DFT results

- monoclinic BaEu₂(BO₃)₂ (Cm): r²SCAN theoretical band gap 0.0 eV
- hexagonal Nb₅Ir₃ (P6₃/mcm): GGA-PBE theoretical band gap 0.0 eV
- monoclinic Y₂HgF₇ (C2/m): GGA-PBE theoretical band gap 1.8 eV
- cubic CsPbBr₃: DD-RSH-CAM with spin-orbit coupling theoretical band gap 1.5 eV